LAK gives the barium strontium titanium oxide BaSr₃Ti₄O₁₂ (space group Amm2, no. 38) (on the lattice of BaSr3Zr4O12) (remark: doubtful) a hole effective mass (harmonic mean over directions) of 1.375 m₀.
r2SCAN predicts that Ag₆AsPO₈ (space group R3, no. 146) (-4.5% biaxial strain in the (10-10) plane, other dimensions held) has a hole effective mass (harmonic mean over directions) of 2.099 m₀ and a half-trace of the in-plane stress tensor (compression negative) of -8.730 GPa.
HSE06+D3(BJ) gives C₅H₄N₂O₃S₂ (space group P-1, no. 2) (-1.2% biaxial strain in the (001) plane) (remark: doubtful) a hole effective mass (harmonic mean over directions) of 1.750 m₀.
LDA predicts that CaGeCl₄ (space group C2/m, no. 12) (on the lattice of CaSnCl4) has a hole effective mass (harmonic mean over directions) of 1.290 m₀.
PBEsol gives K₂Cu₂STe (space group Amm2, no. 38) a hole effective mass (harmonic mean over directions) of 0.487 m₀.
LDA gives C₉H₅F₃MoO₃ (space group P1, no. 1) (at 4 GPa) (remark: doubtful) a hole effective mass (harmonic mean over directions) of 5.742 m₀.
r2SCAN predicts that Rb₂SeCl₄Br₂ (space group I4/mmm, no. 139) (on the lattice of Rb2SCl4Br2) has a hole effective mass (harmonic mean over directions) of 1.364 m₀.
PBEsol predicts that the indium gallium nitride InGaN₂ (space group Pmc2₁, no. 26) has a hole effective mass (harmonic mean over directions) of 0.184 m₀, a modulus of rigidity (Hill average) of 74.90 GPa, a polycrystalline Young's modulus (Hill) of 194.1 GPa, a Poisson's ratio (Voigt–Reuss–Hill average) of 0.296 and a Vickers hardness (empirical model) of 11.31 GPa.